With r2SCAN, we obtain for Sr2NiIr3Ga4 (P-4m2) a density of states at the Fermi level with spin-orbit coupling of 0.40 per eV per atom. Calculations on cubic MgRhCuAu (F4̄3m) with r2SCAN yield a density of states at the Fermi level with spin-orbit coupling of 0.23 per eV per atom. Calculations on monoclinic Y₃CoSn₃ (C2/m) with r2SCAN yield a density of states at the Fermi level with spin-orbit coupling of 0.56 per eV per atom. Calculations on tetragonal FeNi₆Sb (P4/mmm) with r2SCAN yield a density of states at the Fermi level with spin-orbit coupling of 0.75 per eV per atom. Calculations on hexagonal SrPt₆B₂ (P6/mmm) with r2SCAN yield a density of states at the Fermi level with spin-orbit coupling of 0.28 per eV per atom. Calculations on tetragonal Sc₅Co₄Sn (P4/mmm) with r2SCAN yield a density of states at the Fermi level with spin-orbit coupling of 0.32 per eV per atom. Calculations on trigonal SrCePt₂As₂ (P3̄m1) with r2SCAN yield a density of states at the Fermi level with spin-orbit coupling of 0.85 per eV per atom. With r2SCAN, we obtain for orthorhombic Pt₁₄AuIn (Amm2) a density of states at the Fermi level with spin-orbit coupling of 1.26 per eV per atom. With r2SCAN, we obtain for orthorhombic K₃Hg₂ (Immm) a density of states at the Fermi level with spin-orbit coupling of 0.72 per eV per atom. Calculations on hexagonal OsB₂ with r2SCAN yield a density of states at the Fermi level with spin-orbit coupling of 0.28 per eV per atom and a binding energy per atom relative to free atoms (SOC included) of 6.93 eV atom⁻¹. With r²SCAN+rVV10, we obtain for NbTe2 (Fmm2) a density of states at the Fermi level with spin-orbit coupling of 0.40 per eV per atom. Calculations on orthorhombic KMnThS₃ (Cmcm) with r²SCAN+rVV10 yield a density of states at the Fermi level with spin-orbit coupling of 0.21 per eV per atom. Calculations on orthorhombic CePtGe (Pmmn) with r2SCAN yield a density of states at the Fermi level with spin-orbit coupling of 0.83 per eV per atom. With r2SCAN, we obtain for TaNb6Pt (Amm2) a density of states at the Fermi level with spin-orbit coupling of 0.59 per eV per atom and a binding energy per atom relative to free atoms (SOC included) of 6.58 eV atom⁻¹. Calculations on Ta6Cr5Al (Immm) with r2SCAN yield a density of states at the Fermi level with spin-orbit coupling of 0.77 per eV per atom and a binding energy per atom relative to free atoms (SOC included) of 5.48 eV atom⁻¹. With r2SCAN, we obtain for orthorhombic Ca₂LaAu₃ (Cmmm) a density of states at the Fermi level with spin-orbit coupling of 0.59 per eV per atom.